Calculated properties

AlPdRhZn in P4mm (under uniaxial strain of +3% in the [110] direction) was studied in rVV10, where its volume equals 14.5 Å³/atom.
Within SevenNet-0 (machine-learned potential), MoTi2Zn3 in P4/mmm is found to have a volume of 15.0 Å³/atom.
Within Stillinger-Weber (force field), CdZn4Se5 in R3m (-2.25% biaxial strain in the (0001) plane) is found to have a volume of 23.0 Å³/atom.
Au2Ga2SrY in P-3m1 was studied in HSE06, where its volume equals 23.1 Å³/atom.
Within PBEsol, FeNb2NiSn2 in I-42d is found to have a volume of 17.3 Å³/atom.
Within HSE06, Cd4SSe2Te in Pm is found to have a volume of 29.6 Å³/atom.
Within HSE06+D3(BJ), Hf2S2Se4Sn in P3m1 (ε_biax = -3% in the (0001) plane) is found to have a volume of 21.9 Å³/atom.
Cl4Ir4OS3 in P3m1 was studied in rVV10, where its volume equals 19.1 Å³/atom.
Ga3BP3Sb in Amm2 was studied in r²SCAN+D3(BJ), where its volume equals 19.5 Å³/atom.
Within PBEsol, STa3 in Pm-3n is found to have a volume of 16.0 Å³/atom.
Within r²SCAN, LaMgPd2Si in I-4m2 is found to have a volume of 19.8 Å³/atom.
Cl4CsK2Tl in P2/m (ε_biax = +0.8% in the (001) plane) was studied in HSE06, where its volume equals 35.6 Å³/atom.